Calculated properties

Calculations on a silver substitutional on aluminum (Ag_{Al}) in wurtzite AlN (charge 0, spin 1, about C1 symmetry, nucleus: Al with 4 N at 1.87 to 1.89 Å, 1.87 Å from the atom with the most spin, the lower in axial coupling's size of 2 such) with HSE06 (remark: the isotropic part lacks core polarization) yield a smallest-magnitude principal value of the ²⁷Al hyperfine tensor of -8.69 MHz, an intermediate-magnitude principal value of the ²⁷Al hyperfine tensor of -9.34 MHz and a largest-magnitude principal value of the ²⁷Al hyperfine tensor of -9.68 MHz.
With HSE06, we obtain for a lanthanum substitutional on aluminum complexed with a lanthanum substitutional on aluminum (La_{Al}–La_{Al}) in corundum (Al2O3) (charge -1, spin 1/2, about C1 symmetry, nucleus: Al with 6 O at 1.81 to 1.99 Å, 3.86 Å from the atom with the most spin) (remark: the isotropic part lacks core polarization) a smallest-magnitude principal value of the ²⁷Al hyperfine tensor of 52.9 MHz, an intermediate-magnitude principal value of the ²⁷Al hyperfine tensor of 53.0 MHz and a largest-magnitude principal value of the ²⁷Al hyperfine tensor of 57.7 MHz.